[DFT-r2SCAN] Li2Hg in P6/mmm: cell volume per atom = 17.1 A^3/atom
[an optimally tuned hybrid (PBE-based)] orthorhombic Rb4ZnSbCl3 in Pmn21: tuned SR EXX fraction = 26.9 %, Wannier function spread (tuning orbital) = 4.37 Å²
[DFT-HSE06] triclinic NaHTeO3 in P-1: ε_inf = 2.58, min ω_opt(Γ) = 55 cm^-1, highest zone-centre vibrational frequency including the LO shift = 3090 cm^-1
[DFT-r2SCAN] tetragonal InAsO4 in I-4: hole effective mass in the heaviest direction = 14.19 m_e, energy separation to the next band at the valence band maximum = 0.27 eV, min[E_CB2(k) − E_CB1(k)] for k near the CBM = 4.91 eV, smallest energy separation to the next band among states near the valence band maximum = 0.00 eV
[r2SCAN+U] triclinic FeTiO3 in P-1: theoretical density = 4.74 g cm⁻³, energy relative to competing phases = -15 meV per atom [observed: FeTiO3 (ilmenite, R-3): density 4.8 g/cm³ (specific gravity)]
[r2SCAN+rVV10] trigonal Mg9Se8I2 in P-3m1: total magnetic moment per atom = 0.00 μB/atom
[r2SCAN+D4] monoclinic ZrMoO2Cl4 in C2/m: theoretical density = 3.54 g cm⁻³, energy relative to competing phases = 114 meV per atom, electronic DOS g(EF) = 0.06 per eV per atom
[r2SCAN+rVV10] monoclinic PtP2H2 in P21/c: computed smallest direct band-gap energy Eg,dir = 1.58 eV